1. Sn₂Pt₂S₄Te₃Se, 2D slab: GGA-PBEsol (remark: doubtful) work function φ 4.7 eV